DFT results

We ran HSE06 on a neutral Mg-on-S antisite in NaMgSO4F (C2/c) (32-atom cell, from the pure elements) (remark: doubtful: it includes the strain energy of another functional's geometry) and found that its defect formation enthalpy ΔHf is 7.2 eV. We ran PBEsol on a neutral V_Pd center (site 1 of 3) in Sr₂Pd₄SnSb₃ (P4̄m2) (30-atom cell, from the pure elements) and found that its defect formation enthalpy ΔHf is 1.2 eV. We ran MACE-MPA-0 (machine-learned potential) on a neutral Ag_Ni center (site 3 of 3) in PtNi₆AgAl₈ (Cmmm) (32-atom cell, from the pure elements) and found that its defect formation enthalpy ΔHf is 1.7 eV. When a neutral S vacancy (site 2 of 2) in CsScS2 (R3m) (28-atom cell, from the pure elements) is calculated with r2SCAN+rVV10, the defect formation enthalpy ΔHf is 4.9 eV. When a neutral V_Sc center (site 1 of 2) in MgSc₄In₃ (Pmma) (32-atom cell, from the pure elements) is calculated with HSE06 (remark: doubtful: it includes the strain energy of another functional's geometry), the defect formation enthalpy ΔHf is 1.6 eV. We ran PET-OMat-S (machine-learned potential) on a neutral Ge_Fe center in Mg₂FeRh₄Ge (P4/mmm) (32-atom cell, from the pure elements) and found that its defect formation enthalpy ΔHf is -1.4 eV. When a neutral Oᵢ center in ScIn₂GaO₆ (Cm) (30-atom cell, from the pure elements) is calculated with MACE-MPA-0 (machine-learned potential), the defect formation enthalpy ΔHf is 1.1 eV. When a neutral Al_Ge center in Ta₆AlGe (Pm3̄) (32-atom cell, from the pure elements) is calculated with PBEsol, the defect formation enthalpy ΔHf is 0.4 eV. We ran r²SCAN on a neutral Mg_Y center in Mg₃Y₃Au₂Cu (P31m) (27-atom cell, from the pure elements) and found that its defect formation enthalpy ΔHf is 0.9 eV. When a neutral Rh vacancy in LaRh2Zn3 (P6/mmm) (36-atom cell, from the pure elements) is calculated with r2SCAN+SOC (remark: doubtful: it includes the strain energy of another functional's geometry), the defect formation enthalpy ΔHf is 1.4 eV. When a neutral V_Ag center in ScAgSe₂ (P4̄2₁m) (32-atom cell, from the pure elements) is calculated with AM05 (remark: doubtful: it includes the strain energy of another functional's geometry), the defect formation enthalpy ΔHf is 0.5 eV. We ran PBEsol on a neutral Ga-on-As antisite (next to 4 Al and 2 Ga) in GaAl6P3As4 (P-1) (28-atom cell, from the pure elements) and found that its defect formation enthalpy ΔHf is 0.6 eV.